| Formula | Symmetry | Method | Density of states within about 0.2 eV of the Fermi level [states/eV per atom] | Spin polarisation near the Fermi level [%] | Largest spin moment on one atom [μB] |
|---|---|---|---|---|---|
| FeCo2Pt3 | Cm | r2SCAN | 0.784 | -56.01 | 3.068 |